{"formula": "Y₂PtAu₃Al₄", "sg": "P4̄m2", "xc": "r²SCAN", "mean Bader effective charge Q_B of Y [e]": 1.79, "mean Bader effective charge Q_B of Pt [e]": -2.23, "mean Bader effective charge Q_B of Au [e]": -2.78, "mean Bader effective charge Q_B of Al [e]": 1.74}